{"compound": "ordered AlSb0.5As0.5", "space_group": "P-4m2", "system": "Ge_As, ordered phase of the alloy", "method": "r²SCAN+rVV10", "Bader charge of the Ge atom (defect charge 0) [e]": -2.17, "Bader charge of the Ge atom (defect charge -1) [e]": -2.28}